Formula & Case & Method & Remark & Transition-state energy relative to the separated reactants [eV] & Surface reaction barrier starting from the adsorbed state [eV] & TS energy on the inhibited surface relative to that on the uninhibited surface, each at its best site [eV] & Reaction energy from the separated reactants to the adsorbed products [eV] & Reaction energy from the separated reactants to the separated products [eV] \\
\hline
methylated amorphous SiO2 (a model of SiOCH), with 2.8 Si-CH3 and 1.4 OH per nm² & reaction O-H* + MoCl5 → O-MoCl4* + HCl at a full inhibitor layer of acetic acid (bound by AcOH + OH* → C2H3O2* + H2O; 0.7 per nm²), 1.45 nm² cell & rev-vdW-DF2//r²SCAN+rVV10 & not checked against measurements; one patch of a glass that a learned potential made; the slab may have a lower form & 1.63 & 2.07 & 1.69 & -0.11 & 0.20 \\